First-principles data

With phonons at Γ and the response to a field (r2SCAN), we obtain for ZrHfSr2N4 (R-3m) (temperature: 300, bands: hse06, carriers: electrons, doping: 19) a static permittivity, as AMSET was given it of 133.2 and a polar phonon's effective energy of 65 meV.
With phonons at Γ and the response to a field (r2SCAN+rVV10), we obtain for Tl4Si2Te5Se (P-1) a static permittivity, as AMSET was given it of 23.1 and a polar phonon's effective energy of 11 meV.
With phonons at Γ and the response to a field (r2SCAN+rVV10), we obtain for BeAg2GeTe4 (I-4) (temperature: 600, bands: hse06, carriers: electrons, doping: 19) a static permittivity, as AMSET was given it of 13.0 and a polar phonon's effective energy of 20 meV.
Calculations on Ag2SiTe3 (Cc) (temperature: 600, bands: hse06, carriers: electrons, doping: 19) with phonons at Γ and the response to a field (r2SCAN) yield a static permittivity, as AMSET was given it of 13.1 and a polar phonon's effective energy of 17 meV.
Calculations on CaTl2Te2 (R-3m) (temperature: 600, bands: hse06, carriers: holes, doping: 19) with phonons at Γ and the response to a field (r2SCAN+rVV10) yield a static permittivity, as AMSET was given it of 18.8 and a polar phonon's effective energy of 16 meV.
With phonons at Γ and the response to a field (r2SCAN+rVV10), we obtain for antimony selenide (Sb2Se3) (C2/m) (temperature: 600, bands: hse06, carriers: electrons, doping: 19) a static permittivity, as AMSET was given it of 75.6 and a polar phonon's effective energy of 19 meV.
With phonons at Γ and the response to a field (r2SCAN+rVV10), we obtain for Ga2In2AuAg3Te8 (P-4) (temperature: 900, bands: hse06, carriers: holes, doping: 19) a static permittivity, as AMSET was given it of 13.9 and a polar phonon's effective energy of 14 meV.
With phonons at Γ and the response to a field (r2SCAN), we obtain for cubic scandium oxide (Ia-3) (temperature: 900, bands: hse06, carriers: electrons, doping: 19) a static permittivity, as AMSET was given it of 15.6 and a polar phonon's effective energy of 86 meV.
With phonons at Γ and the response to a field (r2SCAN), we obtain for Lu2Mo4O15 (P21/c) a static permittivity, as AMSET was given it of 8.8 and a polar phonon's effective energy of 48 meV.
With phonons at Γ and the response to a field (r2SCAN), we obtain for Al2Ga2Au3CuTe8 (P-4) (temperature: 600, bands: hse06, carriers: holes, doping: 19) a static permittivity, as AMSET was given it of 15.2 and a polar phonon's effective energy of 14 meV.
Calculations on MoLa2O6 (I4_1/acd) with phonons at Γ and the response to a field (r2SCAN) yield a static permittivity, as AMSET was given it of 14.9 and a polar phonon's effective energy of 52 meV.
With phonons at Γ and the response to a field (r2SCAN), we obtain for BaAc2ZnTe5 (I4/mcm) (temperature: 900, bands: hse06, carriers: electrons, doping: 19) a static permittivity, as AMSET was given it of 24.5 and a polar phonon's effective energy of 14 meV.
Calculations on InGeTe3 (P-31m) with phonons at Γ and the response to a field (r2SCAN+rVV10) yield a static permittivity, as AMSET was given it of 18.2 and a polar phonon's effective energy of 16 meV.
With phonons at Γ and the response to a field (r2SCAN+rVV10), we obtain for altaite (lead telluride) (temperature: 300, bands: hse06, carriers: holes, doping: 19) a static permittivity, as AMSET was given it of 275.4 and a polar phonon's effective energy of 15 meV.
Calculations on As2Te2Se (R-3m) (temperature: 900, bands: hse06, carriers: electrons, doping: 19) with phonons at Γ and the response to a field (r2SCAN+rVV10) yield a static permittivity, as AMSET was given it of 218.8 and a polar phonon's effective energy of 22 meV.
With phonons at Γ and the response to a field (r2SCAN+rVV10), we obtain for BiSr3N (P6_3/mmc) (temperature: 600, bands: hse06, carriers: holes, doping: 19) a static permittivity, as AMSET was given it of 23.2 and a polar phonon's effective energy of 25 meV.